Calculated properties

crystal  space group  functional  remark  result  experimental value
Rb₃GaF₆  Fm-3m  HSE06  -  calculated minimum direct energy gap 8.26 eV  -
LiP  P2₁/c  HSE06  -  calculated minimum direct energy gap 1.80 eV  -
triclinic Na₄P₄O₁₂·4H₂O  -  HSE06  -  calculated minimum direct energy gap 7.30 eV  -
InGaAsP  R3m  HSE06  -  calculated minimum direct energy gap 1.12 eV; calculated band gap with SOC 1.04 eV  -
FeAlO₃  R3c  HSE06  -  calculated minimum direct energy gap 3.90 eV  -
RbAl(SO₄)₂  P-3  HSE06  -  calculated minimum direct energy gap 8.10 eV  -
CaSO₄  P6₂22  HSE06  -  calculated minimum direct energy gap 7.60 eV  -
K₃OCl  Pnma  HSE06  -  calculated minimum direct energy gap 2.37 eV  -
Ge₄SiS₆  Cc  HSE06  -  calculated minimum direct energy gap 2.33 eV  -
Sn₄GeTe₄Se  R3m  HSE06+D3  -  calculated minimum direct energy gap 0.34 eV; ρ_calc 6.54 g/cm^3; energy relative to competing phases 22 meV atom⁻¹  -
Ge₃As₂Te₆  R-3m  HSE06  -  calculated minimum direct energy gap 0.53 eV; calculated band gap with SOC 0.27 eV  -
Li₂CaGeO₄  I-42m  HSE06  -  calculated minimum direct energy gap 6.23 eV; ρ_calc 3.63 g/cm^3; energy relative to competing phases -4 meV atom⁻¹  -
Pb4Se3S  P4/mmm  HSE06  -  calculated minimum direct energy gap 0.68 eV  -
Na₃Sr₃GaAs₄  P6₃mc  r²SCAN  -  calculated minimum direct energy gap 0.82 eV  -
Sb₁₆Se₂₁S₃  P-1  HSE06  -  calculated minimum direct energy gap 1.53 eV  -
LiHgPS4  I-4  HSE06  -  calculated minimum direct energy gap 3.56 eV  -
SiSeS  P2₁/c  HSE06+D3  -  calculated minimum direct energy gap 3.56 eV; calculated band gap with SOC 3.54 eV; ρ_calc 3.23 g/cm^3; energy relative to competing phases 7 meV atom⁻¹  SiSeS (phase not stated): density 2.63 g/cm³ (orthorhombic, shock-synthesised)
olivine-type LiCaAsO₄  -  HSE06  -  calculated minimum direct energy gap 5.93 eV; calculated band gap with SOC 5.93 eV  -
Ag₄Hg₃Sn₂Se₉  P1  HSE06  -  calculated minimum direct energy gap 1.00 eV  -
LiCuO  I4/mmm  HSE06  -  calculated minimum direct energy gap 2.99 eV  -
TlDySe₂  R-3m  HSE06  4f levels left out  calculated minimum direct energy gap 2.54 eV  -
AgBr2Cl  Cm  HSE06  -  calculated minimum direct energy gap 1.84 eV  -
SiAs₄S₈  F-43m  HSE06  -  calculated minimum direct energy gap 2.37 eV  -
MoTe₂O₇  P2₁/c  HSE06  -  calculated minimum direct energy gap 4.10 eV; calculated band gap with SOC 4.02 eV  -